The band of the C-H stretch of CH bonded to two C and two Mo (4 modes per cell) at the reacting site after the step RuCp2 → Ru(C5H5)* + C5H5* on bare molybdenum (110) substrate (A_cell = 1.1 nm²) was studied in GGA-PBEsol (remark: such values missed their lab check in r2SCAN+rVV10; the product may have lower forms), where its intensity-weighted harmonic frequency ΣI_iω_i/ΣI_i equals 3036 1/cm.
An In atom (bonded to 5 O; 2.81 Å from the defect) at interstitial H (charge -1; as a hydroxyl; nearest metals Zn at 2.6 Å, In at 2.8 Å, Ga at 2.8 Å, In at 2.8 Å and Zn at 2.9 Å) in amorphous In-Ga-Zn oxide (In:Ga:Zn = 3:1:2) was studied in r²SCAN (remark: such values missed their lab check, which had only other elements; a learned potential made the glass; it may ionize in a larger cell; metals trap two of the electrons, and in HSE06 such forms are almost never as stable as charge +1), where its ¹¹⁵In nuclear quadrupole coupling constant (C_Q) equals 127 MHz and its η (EFG) equals 0.56.
Within rev-vdW-DF2//r²SCAN+rVV10, the reaction O-SiH2(NEt2)* + O3 → O-SiH(NEt2)(OOOH)* (oxidant's insertion; following O-H* + SiH2(NEt2)2 → O-SiH2(NEt2)* + HNEt2; the grafted Si is bonded to one O of the surface) on SiO2(101) surface (α-cristobalite) bearing 4.9 OH/nm² as single silanols (lateral cell area of 1.63 nm²) (remark: not checked against measurements; a lower path may exist; one determinant describes ozone poorly) is found to have an activation energy with respect to the adsorbed reactant of 0.42 eV, a transition state energy with respect to the isolated reactants of -0.07 eV and an activation energy for the back reaction of 3.20 eV.
The band of the symmetric C-H stretch of CH3 bonded to N (2 modes per cell) at the reacting site before the step O-H* + O-SiMe2(NMe2)* → (O)2SiMe2* + HNMe2 (earlier: SiMe2(NMe2)2 binds at O-H and loses NMe2 as HNMe2) on hydroxylated α-Al2O3(0001) surface with 15.3 bridging OH groups per nm² (A_cell = 1.4 nm²) was studied in r²SCAN+rVV10 (remark: such values missed their lab check in r2SCAN+rVV10), where its ν̃_harm of the band's lowest-wavenumber component equals 2935 1/cm and its highest harmonic normal-mode frequency within the band equals 2942 1/cm.
Within r²SCAN+rVV10//rev-vdW-DF2, CHOH* → CH* + OH* on the Al/Cu-terminated θ-CuAl2(101) surface (remark: the same calculation in rev-vdW-DF2 missed its lab check) is found to have a forward activation barrier from the adsorbed reactant of 0.42 eV.
Within r²SCAN, a normal Si–Si bond in the vicinity of the Si(001)-SiO2 interface (model no. 2) (1.9 Å into the Si from interface 1, total charge 0, reaction: Si-Si + NH3 → Si-NH2 + H-Si) (remark: one path at one site in one model; an end point may not be fully relaxed; the path dips below its start; not checked against measurements) is found to have a reaction energy ΔEr (EFS − EIS) of -0.06 eV.
Within rev-vdW-DF2, CH3CH(CH3)OH on Ru(0001) with 11.8 preadsorbed F atoms per nm² (lateral cell area: 1.02 nm²) is found to have a total net Bader charge summed over the adsorbate atoms of 0.26 e, a Δφ on adsorption of -0.91 eV and a highest adsorbate normal-mode frequency (harmonic approximation) of 3079 1/cm.
Cl interstitial in amorphous In-Ga-O (In:Ga = 1:5) (at a site where it rests at charge -1 as a chloride ion, with Cl bonded to Ga at 2.51 Å, Fermi level at the conduction band minimum, against ½Cl2) was studied in HSE (remark: a learned potential made the glass; not checked against measurements; one site in one model), where its formation energy of the defect in the -1 charge state equals -1.59 eV.
A Ga atom (bonded to 4 O; 3.90 Å from the defect) at interstitial H (charge -1; as H on metal; nearest metals Ga at 1.7 Å, Zn at 1.8 Å, Ga at 2.7 Å, Ga at 3.1 Å and In at 3.2 Å) in amorphous oxide with a metal composition of In:Ga:Zn = 2:3:1 was studied in HSE06 on r²SCAN geometries (remark: such values missed their lab check; a learned potential made the glass; usually not the lowest form at this charge), where its nuclear quadrupole coupling constant C_Q of ⁷¹Ga equals -9.3 MHz.
Within r²SCAN, an O atom (bonded to 3 In; 3.38 Å from the defect) at interstitial H (charge -1; as a hydroxyl; nearest metals Ga at 2.3 Å, In at 2.4 Å, In at 2.5 Å, In at 2.7 Å and In at 2.8 Å) in amorphous InGaO_x (In/Ga = 2/1) (remark: not checked against measurements; a learned potential made the glass; it may ionize in a larger cell; metals trap two of the electrons, and in HSE06 such forms are almost never as stable as charge +1; without the cell's charged background, about 0.2 eV higher per unit of positive charge; with the core hole its sign may differ) is found to have an initial-state O 1s core-level shift (CLS) from the mean O binding energy in the defect-free film of -0.13 eV and a defect-induced initial-state shift in the O 1s binding energy of the same atom of 0.29 eV.
Within optB88-vdW on rev-vdW-DF2 geometries, an ordered monolayer of the thiol C11H25NS (R-SH → RS* + H*, R = 11-aminoundecyl, H* on a surface anion) on (001) face of bare monoclinic HfO2 (surface density 2.53 molecules per nm², 2 in each cell) (remark: not checked against measurements; the surface may rebuild to a lower form) is found to have a per-molecule reaction energy ΔEr (from the uncoated surface and gaseous reactant, ΔEr < 0 favorable) of -2.75 eV.
Within ωB97X-D3(BJ), the product complex of the gas-phase ligand exchange Ru(CH2CHCH2)2(cod) + SiH2Cl2 → Ru(CH2CHCH2)(cod)Cl + SiH2ClCH2CHCH2 (singlet; cod: 1,5-cyclooctadiene) is found to have a d(Si–C) for the bond formed by the reaction of 1.86 Å and a Si-C Mayer bond order (bond formed by the reaction) of 1.07.